compound	space group	case	method	result
CuGa2Ge2P5	C2, monoclinic	temperature: 300	Boltzmann equation in PET-MAD, on a structure that the potential relaxed and DFT didn't	directionally averaged lattice contribution to the thermal conductivity at 300 K (MLFF + BTE) 32.79 W m⁻¹ K⁻¹; highest principal lattice thermal conductivity at 300 K from the Peierls–Boltzmann equation with a machine-learned force field 34.13 W m⁻¹ K⁻¹; smallest eigenvalue of κ_lat (ML potential, phonon BTE, T = 300 K) 32.02 W m⁻¹ K⁻¹; MLIP-based Boltzmann-transport lattice thermal conductivity anisotropy (highest/lowest direction) at 300 K 1.07; isotopically pure mean κL at 300 K (MLIP, BTE) 34.29 W m⁻¹ K⁻¹; mode-averaged relative phonon linewidth ⟨Γ/ω⟩ (MLFF + BTE, 300 K) 0.8 %
La2O2Te	I4/mmm, tetragonal	temperature: 300	Boltzmann equation in PET-MAD, on a structure that the potential relaxed and DFT didn't	directionally averaged lattice contribution to the thermal conductivity at 300 K (MLFF + BTE) 9.12 W m⁻¹ K⁻¹; highest principal lattice thermal conductivity at 300 K from the Peierls–Boltzmann equation with a machine-learned force field 11.04 W m⁻¹ K⁻¹; smallest eigenvalue of κ_lat (ML potential, phonon BTE, T = 300 K) 5.28 W m⁻¹ K⁻¹; MLIP-based Boltzmann-transport lattice thermal conductivity anisotropy (highest/lowest direction) at 300 K 2.09; isotopically pure mean κL at 300 K (MLIP, BTE) 9.30 W m⁻¹ K⁻¹; mode-averaged relative phonon linewidth ⟨Γ/ω⟩ (MLFF + BTE, 300 K) 1.4 %
SrTeO3	Pnma	temperature: 300	Boltzmann equation in PET-MAD, on a structure that the potential relaxed and DFT didn't	directionally averaged lattice contribution to the thermal conductivity at 300 K (MLFF + BTE) 3.54 W m⁻¹ K⁻¹; highest principal lattice thermal conductivity at 300 K from the Peierls–Boltzmann equation with a machine-learned force field 4.26 W m⁻¹ K⁻¹; smallest eigenvalue of κ_lat (ML potential, phonon BTE, T = 300 K) 3.03 W m⁻¹ K⁻¹; MLIP-based Boltzmann-transport lattice thermal conductivity anisotropy (highest/lowest direction) at 300 K 1.40; isotopically pure mean κL at 300 K (MLIP, BTE) 3.56 W m⁻¹ K⁻¹; mode-averaged relative phonon linewidth ⟨Γ/ω⟩ (MLFF + BTE, 300 K) 3.0 %
Y3BN3F3	P63/m, hexagonal	temperature: 300	Boltzmann equation in PET-MAD, on a structure that the potential relaxed and DFT didn't	directionally averaged lattice contribution to the thermal conductivity at 300 K (MLFF + BTE) 5.41 W m⁻¹ K⁻¹; highest principal lattice thermal conductivity at 300 K from the Peierls–Boltzmann equation with a machine-learned force field 8.10 W m⁻¹ K⁻¹; smallest eigenvalue of κ_lat (ML potential, phonon BTE, T = 300 K) 4.07 W m⁻¹ K⁻¹; MLIP-based Boltzmann-transport lattice thermal conductivity anisotropy (highest/lowest direction) at 300 K 1.99; isotopically pure mean κL at 300 K (MLIP, BTE) 5.47 W m⁻¹ K⁻¹; mode-averaged relative phonon linewidth ⟨Γ/ω⟩ (MLFF + BTE, 300 K) 1.4 %
TaOI2	C2/m, monoclinic	temperature: 300	Boltzmann equation in PET-MAD, on a structure that the potential relaxed and DFT didn't	directionally averaged lattice contribution to the thermal conductivity at 300 K (MLFF + BTE) 10.24 W m⁻¹ K⁻¹; highest principal lattice thermal conductivity at 300 K from the Peierls–Boltzmann equation with a machine-learned force field 18.42 W m⁻¹ K⁻¹; smallest eigenvalue of κ_lat (ML potential, phonon BTE, T = 300 K) 0.53 W m⁻¹ K⁻¹; MLIP-based Boltzmann-transport lattice thermal conductivity anisotropy (highest/lowest direction) at 300 K 34.95; isotopically pure mean κL at 300 K (MLIP, BTE) 10.24 W m⁻¹ K⁻¹; mode-averaged relative phonon linewidth ⟨Γ/ω⟩ (MLFF + BTE, 300 K) 1.4 %
eitelite Na2Mg(CO3)2	-	temperature: 300	Boltzmann equation in PET-MAD (on a structure that the potential relaxed and DFT didn't)	directionally averaged lattice contribution to the thermal conductivity at 300 K (MLFF + BTE) 2.60 W m⁻¹ K⁻¹; highest principal lattice thermal conductivity at 300 K from the Peierls–Boltzmann equation with a machine-learned force field 2.90 W m⁻¹ K⁻¹; smallest eigenvalue of κ_lat (ML potential, phonon BTE, T = 300 K) 2.10 W m⁻¹ K⁻¹; MLIP-based Boltzmann-transport lattice thermal conductivity anisotropy (highest/lowest direction) at 300 K 1.36; isotopically pure mean κL at 300 K (MLIP, BTE) 2.60 W m⁻¹ K⁻¹; mode-averaged relative phonon linewidth ⟨Γ/ω⟩ (MLFF + BTE, 300 K) 4.5 %
SrZnO2	Pnma, orthorhombic	temperature: 300	Boltzmann equation in PET-MAD, on a structure that the potential relaxed and DFT didn't	directionally averaged lattice contribution to the thermal conductivity at 300 K (MLFF + BTE) 4.93 W m⁻¹ K⁻¹; highest principal lattice thermal conductivity at 300 K from the Peierls–Boltzmann equation with a machine-learned force field 6.14 W m⁻¹ K⁻¹; smallest eigenvalue of κ_lat (ML potential, phonon BTE, T = 300 K) 3.23 W m⁻¹ K⁻¹; MLIP-based Boltzmann-transport lattice thermal conductivity anisotropy (highest/lowest direction) at 300 K 1.90; isotopically pure mean κL at 300 K (MLIP, BTE) 4.97 W m⁻¹ K⁻¹; mode-averaged relative phonon linewidth ⟨Γ/ω⟩ (MLFF + BTE, 300 K) 2.9 %
CuZn3RhO5	P3m1, trigonal	temperature: 300	Boltzmann equation in PET-MAD, on a structure that the potential relaxed and DFT didn't	directionally averaged lattice contribution to the thermal conductivity at 300 K (MLFF + BTE) 25.58 W m⁻¹ K⁻¹; isotopically pure mean κL at 300 K (MLIP, BTE) 27.97 W m⁻¹ K⁻¹; mode-averaged relative phonon linewidth ⟨Γ/ω⟩ (MLFF + BTE, 300 K) 0.5 %; MLIP-BTE ratio of four-phonon to total scattering for heat-conducting modes at T = 300 K 9 %; MLIP-BTE mean free path Λ50 at 50% thermal conductivity accumulation at 300 K 72.6 nm
NaRhO2	R-3m	temperature: 300	Boltzmann equation in PET-MAD, on a structure that the potential relaxed and DFT didn't	directionally averaged lattice contribution to the thermal conductivity at 300 K (MLFF + BTE) 37.24 W m⁻¹ K⁻¹; highest principal lattice thermal conductivity at 300 K from the Peierls–Boltzmann equation with a machine-learned force field 50.69 W m⁻¹ K⁻¹; smallest eigenvalue of κ_lat (ML potential, phonon BTE, T = 300 K) 10.32 W m⁻¹ K⁻¹; MLIP-based Boltzmann-transport lattice thermal conductivity anisotropy (highest/lowest direction) at 300 K 4.91; isotopically pure mean κL at 300 K (MLIP, BTE) 37.26 W m⁻¹ K⁻¹; mode-averaged relative phonon linewidth ⟨Γ/ω⟩ (MLFF + BTE, 300 K) 1.2 %
SrB2Se4	Cccm, orthorhombic	temperature: 300, grain: 50	Boltzmann equation in PET-MAD, on a structure that the potential relaxed and DFT didn't	directionally averaged lattice contribution to the thermal conductivity at 300 K (MLFF + BTE) 3.95 W m⁻¹ K⁻¹; highest principal lattice thermal conductivity at 300 K from the Peierls–Boltzmann equation with a machine-learned force field 7.31 W m⁻¹ K⁻¹; smallest eigenvalue of κ_lat (ML potential, phonon BTE, T = 300 K) 2.13 W m⁻¹ K⁻¹; MLIP-based Boltzmann-transport lattice thermal conductivity anisotropy (highest/lowest direction) at 300 K 3.44; isotopically pure mean κL at 300 K (MLIP, BTE) 4.23 W m⁻¹ K⁻¹; mode-averaged relative phonon linewidth ⟨Γ/ω⟩ (MLFF + BTE, 300 K) 1.3 %
orthorhombic Ca2Si	Pnma	temperature: 300	Boltzmann equation in PET-MAD, on a structure that the potential relaxed and DFT didn't	directionally averaged lattice contribution to the thermal conductivity at 300 K (MLFF + BTE) 2.52 W m⁻¹ K⁻¹; highest principal lattice thermal conductivity at 300 K from the Peierls–Boltzmann equation with a machine-learned force field 2.61 W m⁻¹ K⁻¹; smallest eigenvalue of κ_lat (ML potential, phonon BTE, T = 300 K) 2.40 W m⁻¹ K⁻¹; MLIP-based Boltzmann-transport lattice thermal conductivity anisotropy (highest/lowest direction) at 300 K 1.08; isotopically pure mean κL at 300 K (MLIP, BTE) 2.55 W m⁻¹ K⁻¹; mode-averaged relative phonon linewidth ⟨Γ/ω⟩ (MLFF + BTE, 300 K) 2.0 %
Mg2ZnSb2	P-4m2, tetragonal	temperature: 300, grain: 50	Boltzmann equation in PET-MAD, on a structure that the potential relaxed and DFT didn't	directionally averaged lattice contribution to the thermal conductivity at 300 K (MLFF + BTE) 2.88 W m⁻¹ K⁻¹; highest principal lattice thermal conductivity at 300 K from the Peierls–Boltzmann equation with a machine-learned force field 3.12 W m⁻¹ K⁻¹; smallest eigenvalue of κ_lat (ML potential, phonon BTE, T = 300 K) 2.41 W m⁻¹ K⁻¹; MLIP-based Boltzmann-transport lattice thermal conductivity anisotropy (highest/lowest direction) at 300 K 1.30; isotopically pure mean κL at 300 K (MLIP, BTE) 2.92 W m⁻¹ K⁻¹; mode-averaged relative phonon linewidth ⟨Γ/ω⟩ (MLFF + BTE, 300 K) 2.8 %
ZnF2	I41/amd, tetragonal	temperature: 300	Boltzmann equation in PET-MAD (on a structure that the potential relaxed and DFT didn't)	directionally averaged lattice contribution to the thermal conductivity at 300 K (MLFF + BTE) 5.00 W m⁻¹ K⁻¹; highest principal lattice thermal conductivity at 300 K from the Peierls–Boltzmann equation with a machine-learned force field 5.70 W m⁻¹ K⁻¹; smallest eigenvalue of κ_lat (ML potential, phonon BTE, T = 300 K) 3.70 W m⁻¹ K⁻¹; MLIP-based Boltzmann-transport lattice thermal conductivity anisotropy (highest/lowest direction) at 300 K 1.56; isotopically pure mean κL at 300 K (MLIP, BTE) 5.10 W m⁻¹ K⁻¹; mode-averaged relative phonon linewidth ⟨Γ/ω⟩ (MLFF + BTE, 300 K) 5.0 %
ZnCN2	Cmc21, orthorhombic	temperature: 300	Boltzmann equation in PET-MAD (on a structure that the potential relaxed and DFT didn't)	directionally averaged lattice contribution to the thermal conductivity at 300 K (MLFF + BTE) 9.60 W m⁻¹ K⁻¹; highest principal lattice thermal conductivity at 300 K from the Peierls–Boltzmann equation with a machine-learned force field 11.50 W m⁻¹ K⁻¹; smallest eigenvalue of κ_lat (ML potential, phonon BTE, T = 300 K) 7.50 W m⁻¹ K⁻¹; MLIP-based Boltzmann-transport lattice thermal conductivity anisotropy (highest/lowest direction) at 300 K 1.53; isotopically pure mean κL at 300 K (MLIP, BTE) 9.80 W m⁻¹ K⁻¹; mode-averaged relative phonon linewidth ⟨Γ/ω⟩ (MLFF + BTE, 300 K) 2.7 %
RbInTe2	I4/mcm	temperature: 300	Boltzmann equation in PET-MAD, on a structure that the potential relaxed and DFT didn't	directionally averaged lattice contribution to the thermal conductivity at 300 K (MLFF + BTE) 1.18 W m⁻¹ K⁻¹; highest principal lattice thermal conductivity at 300 K from the Peierls–Boltzmann equation with a machine-learned force field 2.08 W m⁻¹ K⁻¹; smallest eigenvalue of κ_lat (ML potential, phonon BTE, T = 300 K) 0.73 W m⁻¹ K⁻¹; MLIP-based Boltzmann-transport lattice thermal conductivity anisotropy (highest/lowest direction) at 300 K 2.84; isotopically pure mean κL at 300 K (MLIP, BTE) 1.19 W m⁻¹ K⁻¹; mode-averaged relative phonon linewidth ⟨Γ/ω⟩ (MLFF + BTE, 300 K) 2.6 %
Ca3Cu2Be2As4	P-3m1	temperature: 300	Boltzmann equation in PET-MAD, on a structure that the potential relaxed and DFT didn't	directionally averaged lattice contribution to the thermal conductivity at 300 K (MLFF + BTE) 5.29 W m⁻¹ K⁻¹; highest principal lattice thermal conductivity at 300 K from the Peierls–Boltzmann equation with a machine-learned force field 6.57 W m⁻¹ K⁻¹; smallest eigenvalue of κ_lat (ML potential, phonon BTE, T = 300 K) 2.74 W m⁻¹ K⁻¹; MLIP-based Boltzmann-transport lattice thermal conductivity anisotropy (highest/lowest direction) at 300 K 2.40; isotopically pure mean κL at 300 K (MLIP, BTE) 5.35 W m⁻¹ K⁻¹; mode-averaged relative phonon linewidth ⟨Γ/ω⟩ (MLFF + BTE, 300 K) 1.5 %
Li8SnO6	R-3, rhombohedral	temperature: 300	Boltzmann equation in PET-MAD, on a structure that the potential relaxed and DFT didn't	directionally averaged lattice contribution to the thermal conductivity at 300 K (MLFF + BTE) 4.69 W m⁻¹ K⁻¹; highest principal lattice thermal conductivity at 300 K from the Peierls–Boltzmann equation with a machine-learned force field 5.43 W m⁻¹ K⁻¹; smallest eigenvalue of κ_lat (ML potential, phonon BTE, T = 300 K) 4.32 W m⁻¹ K⁻¹; MLIP-based Boltzmann-transport lattice thermal conductivity anisotropy (highest/lowest direction) at 300 K 1.26; isotopically pure mean κL at 300 K (MLIP, BTE) 4.73 W m⁻¹ K⁻¹; mode-averaged relative phonon linewidth ⟨Γ/ω⟩ (MLFF + BTE, 300 K) 5.5 %
CuTh2AsN2	P63/mmc, hexagonal	temperature: 300	Boltzmann equation in PET-MAD, on a structure that the potential relaxed and DFT didn't	directionally averaged lattice contribution to the thermal conductivity at 300 K (MLFF + BTE) 5.07 W m⁻¹ K⁻¹; highest principal lattice thermal conductivity at 300 K from the Peierls–Boltzmann equation with a machine-learned force field 6.70 W m⁻¹ K⁻¹; smallest eigenvalue of κ_lat (ML potential, phonon BTE, T = 300 K) 1.82 W m⁻¹ K⁻¹; MLIP-based Boltzmann-transport lattice thermal conductivity anisotropy (highest/lowest direction) at 300 K 3.68; isotopically pure mean κL at 300 K (MLIP, BTE) 5.10 W m⁻¹ K⁻¹; mode-averaged relative phonon linewidth ⟨Γ/ω⟩ (MLFF + BTE, 300 K) 2.2 %
Na4HgP2	R-3m, rhombohedral	temperature: 300	Boltzmann equation in PET-MAD (on a structure that the potential relaxed and DFT didn't)	directionally averaged lattice contribution to the thermal conductivity at 300 K (MLFF + BTE) 2.50 W m⁻¹ K⁻¹; highest principal lattice thermal conductivity at 300 K from the Peierls–Boltzmann equation with a machine-learned force field 2.60 W m⁻¹ K⁻¹; smallest eigenvalue of κ_lat (ML potential, phonon BTE, T = 300 K) 2.40 W m⁻¹ K⁻¹; MLIP-based Boltzmann-transport lattice thermal conductivity anisotropy (highest/lowest direction) at 300 K 1.10; isotopically pure mean κL at 300 K (MLIP, BTE) 2.50 W m⁻¹ K⁻¹; mode-averaged relative phonon linewidth ⟨Γ/ω⟩ (MLFF + BTE, 300 K) 4.1 %
NaTi2Ni3Bi3	Imm2, orthorhombic	temperature: 300	Boltzmann equation in PET-OMat (on a structure that the potential relaxed and DFT didn't)	directionally averaged lattice contribution to the thermal conductivity at 300 K (MLFF + BTE) 4.50 W m⁻¹ K⁻¹; highest principal lattice thermal conductivity at 300 K from the Peierls–Boltzmann equation with a machine-learned force field 5.00 W m⁻¹ K⁻¹; smallest eigenvalue of κ_lat (ML potential, phonon BTE, T = 300 K) 4.00 W m⁻¹ K⁻¹; MLIP-based Boltzmann-transport lattice thermal conductivity anisotropy (highest/lowest direction) at 300 K 1.26; isotopically pure mean κL at 300 K (MLIP, BTE) 4.60 W m⁻¹ K⁻¹; mode-averaged relative phonon linewidth ⟨Γ/ω⟩ (MLFF + BTE, 300 K) 1.1 %
K3AsO3	P213, cubic	temperature: 300	Boltzmann equation in PET-MAD, on a structure that the potential relaxed and DFT didn't	directionally averaged lattice contribution to the thermal conductivity at 300 K (MLFF + BTE) 0.79 W m⁻¹ K⁻¹; highest principal lattice thermal conductivity at 300 K from the Peierls–Boltzmann equation with a machine-learned force field 0.79 W m⁻¹ K⁻¹; smallest eigenvalue of κ_lat (ML potential, phonon BTE, T = 300 K) 0.79 W m⁻¹ K⁻¹; MLIP-based Boltzmann-transport lattice thermal conductivity anisotropy (highest/lowest direction) at 300 K 1.00; isotopically pure mean κL at 300 K (MLIP, BTE) 0.79 W m⁻¹ K⁻¹; mode-averaged relative phonon linewidth ⟨Γ/ω⟩ (MLFF + BTE, 300 K) 5.7 %
SrBeAsP	P21/m, monoclinic	temperature: 300	Boltzmann equation in PET-OMAD (on a structure that the potential relaxed and DFT didn't)	directionally averaged lattice contribution to the thermal conductivity at 300 K (MLFF + BTE) 4.80 W m⁻¹ K⁻¹; highest principal lattice thermal conductivity at 300 K from the Peierls–Boltzmann equation with a machine-learned force field 6.70 W m⁻¹ K⁻¹; smallest eigenvalue of κ_lat (ML potential, phonon BTE, T = 300 K) 2.10 W m⁻¹ K⁻¹; MLIP-based Boltzmann-transport lattice thermal conductivity anisotropy (highest/lowest direction) at 300 K 3.22; isotopically pure mean κL at 300 K (MLIP, BTE) 4.80 W m⁻¹ K⁻¹; mode-averaged relative phonon linewidth ⟨Γ/ω⟩ (MLFF + BTE, 300 K) 1.5 %
LiCu2VS4	Fmm2, orthorhombic	temperature: 300	Boltzmann equation in PET-MAD, on a structure that the potential relaxed and DFT didn't	directionally averaged lattice contribution to the thermal conductivity at 300 K (MLFF + BTE) 5.28 W m⁻¹ K⁻¹; highest principal lattice thermal conductivity at 300 K from the Peierls–Boltzmann equation with a machine-learned force field 7.34 W m⁻¹ K⁻¹; smallest eigenvalue of κ_lat (ML potential, phonon BTE, T = 300 K) 1.80 W m⁻¹ K⁻¹; MLIP-based Boltzmann-transport lattice thermal conductivity anisotropy (highest/lowest direction) at 300 K 4.06; isotopically pure mean κL at 300 K (MLIP, BTE) 5.32 W m⁻¹ K⁻¹; mode-averaged relative phonon linewidth ⟨Γ/ω⟩ (MLFF + BTE, 300 K) 2.2 %
Ho2Si2O7	P21/c, monoclinic	temperature: 300	Boltzmann equation in PET-OMat, on a structure that the potential relaxed and DFT didn't	directionally averaged lattice contribution to the thermal conductivity at 300 K (MLFF + BTE) 2.61 W m⁻¹ K⁻¹; highest principal lattice thermal conductivity at 300 K from the Peierls–Boltzmann equation with a machine-learned force field 3.25 W m⁻¹ K⁻¹; smallest eigenvalue of κ_lat (ML potential, phonon BTE, T = 300 K) 2.08 W m⁻¹ K⁻¹; MLIP-based Boltzmann-transport lattice thermal conductivity anisotropy (highest/lowest direction) at 300 K 1.56; isotopically pure mean κL at 300 K (MLIP, BTE) 2.62 W m⁻¹ K⁻¹; mode-averaged relative phonon linewidth ⟨Γ/ω⟩ (MLFF + BTE, 300 K) 2.0 %